First-principles data

## uranium trisilicide (Pm-3m)
anisotropic Eliashberg theory in PBEsol results
superconducting temperature by anisotropic Eliashberg theory: 0.0 K

## Ti2TaO (R-3m)
anisotropic Eliashberg theory in PBEsol results
superconducting temperature by anisotropic Eliashberg theory: 1.3 K

## Au4PbSb3 (Imm2)
anisotropic Eliashberg theory in PBEsol results
superconducting temperature by anisotropic Eliashberg theory: 0.9 K

## ReTc3 (Pm-3m)
anisotropic Eliashberg theory in PBEsol results
superconducting temperature by anisotropic Eliashberg theory: 15.1 K

## Ni3Sn-type Ti3In
anisotropic Eliashberg theory in PBEsol results
superconducting temperature by anisotropic Eliashberg theory: 0.0 K

## CuAl2-type CuIn2
anisotropic Eliashberg theory in PBEsol results
superconducting temperature by anisotropic Eliashberg theory: 0.6 K

## Zr6PdAl (Pm-3)
anisotropic Eliashberg theory in PBEsol results
superconducting temperature by anisotropic Eliashberg theory: 4.8 K

## SrPd2Al2 (I4/mmm)
anisotropic Eliashberg theory in PBEsol results
superconducting temperature by anisotropic Eliashberg theory: 0.6 K

## LiLa2Pb (Fm-3m)
anisotropic Eliashberg theory in PBEsol results
superconducting temperature by anisotropic Eliashberg theory: 0.2 K

## Cu2TeSe (P4mm)
anisotropic Eliashberg theory in PBEsol results
superconducting temperature by anisotropic Eliashberg theory: 0.6 K

## Rb2Au3Te3 (P-62m)
anisotropic Eliashberg theory in PBEsol results
superconducting temperature by anisotropic Eliashberg theory: 0.0 K

## Ra3Pd2AgHg3 (P-62m)
anisotropic Eliashberg theory in PBEsol results
superconducting temperature by anisotropic Eliashberg theory: 0.3 K

## Lu2ScIr3 (P-3m1)
anisotropic Eliashberg theory in PBEsol results
superconducting temperature by anisotropic Eliashberg theory: 0.0 K

## NaCaAu4 (F-43m)
anisotropic Eliashberg theory in PBEsol results
superconducting temperature by anisotropic Eliashberg theory: 0.0 K

## Sr3ReN4 (Fmm2)
anisotropic Eliashberg theory in PBEsol results
superconducting temperature by anisotropic Eliashberg theory: 3.7 K

## BaAlSi (P63/mmc)
anisotropic Eliashberg theory in PBEsol results
superconducting temperature by anisotropic Eliashberg theory: 2.3 K